[DFT (PBEsol)] BaSr2V2O8 [R3m, No. 160]: enthalpy of formation = -2.87 eV/atom